Q: What does DFT (PBEsol) give for tetragonal Co₃Ba₂Sb₂O₂ [I4/mmm]?
A: The formation energy is -1.1 eV per atom.

Task: estimate the HSE06 hybrid DFT result for monoclinic Cu₂UP₂O₁₀ [C2/m] (+1% (010) biaxial strain).
Answer: net magnetic moment 0.0 μB per atom

Task: estimate the DFT (PBEsol) result for tetragonal CuAl₂ [I4/mmm].
Answer: calculated band gap 0.0 eV
When CuAl2 (CuAl2 type, I4/mcm) is measured, the band gap is 0 eV (a metal, no gap).

Task: estimate the DFT (PBEsol) result for rhombohedral Mg₇S₅Se₂ [R-3m] (-1.6% (0001) biaxial strain).
Answer: volume 18 Å³ per atom

Q: What does DFT (PBEsol) give for tetragonal AlPtCoTi [I-4m2]?
A: The density of states within about 0.2 eV of the Fermi level is 0.477 states/eV per atom, the mean Fermi velocity is 2.306 10⁵ m/s, the shear modulus (Hill average) is 77.55 GPa, the Young's modulus (Hill average) is 206.7 GPa, the elastic constant C11 is 255.3 GPa and the elastic constant C12 is 177.9 GPa.

Task: estimate the MACE-MPA-0 (machine-learned potential) result for LaSeO [Cmce] (remark: without LO-TO splitting).
Answer: highest zone-center phonon frequency 435 cm⁻¹

Task: estimate the HSE06 hybrid DFT result for monoclinic Zn₄Hg₂Cd₂SeS₇ [Pm] (shear strain of +1.5% between the [010] and [001] directions).
Answer: calculated smallest direct gap 1.731 eV

Q: What does r2SCAN meta-GGA give for trigonal Sn₆Ge₅Si₅ [P3m1] (+1% (0001) biaxial strain)?
A: The lattice constant a is 4.234 Å, the lattice constant c is 27.47 Å, the density is 4.733 g/cm³, the mean distance to the nearest neighbour is 2.540 Å, the shortest distance from Si to its first shell of neighbours is 2.378 Å and the longest distance from Si to its first shell of neighbours is 2.626 Å.

Q: What does MACE-MPA-0 (machine-learned potential) give for orthorhombic CuAgNiCo [Pmm2] (under uniaxial strain of +0.5% in the [001] direction)?
A: The energy relative to the unstrained cell is 0.146 meV/atom and the uniaxial stress, positive in tension is 0.708 GPa.

Task: estimate the HSE06 hybrid DFT result for tetragonal TaCaN₂ [I4₁/amd].
Answer: density of states within about 0.2 eV of the Fermi level 0.258 states/eV per atom

Q: What does r2SCAN meta-GGA give for CoNiCu3 [Imm2] (at 10 GPa)?
A: The net magnetic moment is 0.4 μB per atom.

Task: estimate the evGW0@r²SCAN result for tetragonal Ca₂TeSe [P4/mmm].
Answer: calculated band gap 1.6 eV